DFT results

formula	functional	remark	r(Ti···Cl) of the scissile bond in the transition structure [angstrom]	length of the forming Al-Cl bond in the transition state [angstrom]	abs(ν_imag) at the TS, rigid slab [cm-1]	total net Bader charge of the adsorbed species in the TS geometry [e]	ZPE correction to Ea,fwd [eV]
*Al(C2H5)2 + *Ti(CH3)Cl3 → *Al(C2H5)2Cl + *Ti(CH3)Cl2 on Al-terminated Al3Ti(110)	rev-vdW-DF2	further bonds break past the saddle	3.45	2.57	76	-1.76	-0.02